Crystal, Symmetry, Case, Theory, Lowest optical-branch frequency at the BZ center (negative for an imaginary mode) [cm^-1]
Bi2O2Se, I4/mmm, -, PBE0, 21.26
Ba-Mg-In compound BaMgIn2, Fm-3m, -, SevenNet-0 (machine-learned potential), 57.12
CdPbC4N4S4, C2, -, SevenNet-l3i5 (machine-learned potential), 35.77
Ga4In2NP4As, P1, "(100) biaxial strain, ε = +1%", r2SCAN, 69.45